NiTi3Sn2(PO4)6 in R3; r²SCAN+U; principal component of the electric field gradient at the nickel site: 0.59 ×10²¹ V/m²; quadrupole asymmetry parameter for nickel: 0.00; magnitude of the Ni quadrupole coupling constant: 2.33 MHz; highest Ni NQR frequency: 1.16 MHz
CaMgPt2Si2 in P-3m1; DFT (r2SCAN); DOS(E_F): 0.35 per eV per atom
Ba2GeAsP in P2_1/m; r²SCAN+rVV10; DOS(E_F): 0.31 per eV per atom
MgHgSe2 in C2/m; r²SCAN+rVV10 shifted to the HSE06 gap; b-axis refractive index at 589 nm: 2.69; refractive index for 589 nm light polarised at an angle of 30° to the a-axis: 2.74; RI at 589 nm (25° from the c axis): 3.62
KSrOsO4 in I4mm; DFT (r2SCAN); calculated band-gap energy: 0.83 eV
MnIrO6 in C2; r²SCAN+rVV10; conduction-band mass along the layers: 1.9 mₑ; electron density-of-states effective mass: 7.6 mₑ; effective density of states in the conduction band at 300 K: 5.3e+20 per cm³; ΔE to next CB (same spin): 0.02 eV; hole mass: 4.8 mₑ; in-plane hole effective mass m*_h,∥: 3.9 mₑ
CrRhAl2 in Fm-3m; DFT (r2SCAN); total magnetic moment per atom: 0.81 μ_B/atom
Mg5ZnGa6 in Immm; DFT (r2SCAN); average Bader charge of Mg: 1.53 e; average Bader charge of Zn: -0.34 e; average Bader charge of Ga: -1.22 e
CaZnAl in Imm2; DFT (r2SCAN); interband ε_2 at 3 eV: 10; interband ε_2 at 5 eV: 4.5
Ca5AgCl12 in C2/m; r²SCAN+rVV10; E_f: -2.39 eV atom⁻¹
MoIr2Al8 in Immm; DFT (r2SCAN); elastic tensor component C11: 325 GPa; elastic tensor component C12: 80.9 GPa; elastic tensor component C13: 113 GPa; elastic tensor component C22: 261 GPa; elastic tensor component C23: 97.4 GPa; elastic tensor component C33: 281 GPa
Zr3NbFe4 in P4/mmm; DFT (r2SCAN); d ln M/d ln V: 2.35; K: 144 GPa
LaRhGa2 in P2_1/m; DFT (r2SCAN); interband ε_2 at 0.5 eV: 63; interband ε_2 at 0.75 eV: 35; interband ε_2 at 1 eV: 26; interband ε_2 at 1.25 eV: 23; interband ε_2 at 1.5 eV: 23; interband ε_2 at 2 eV: 21
SrCl2F2 in C2/m; DFT (r2SCAN); shortest Cl–Cl distance: 2.02 Å; d_NN(Sr–F): 2.45 Å
Ce4WO10 in I4/m; r²SCAN+U; effective mass of electrons: 17.00 mₑ
Pd6ZnBi in P4/mmm; DFT (r2SCAN); bulk modulus B_0: 156 GPa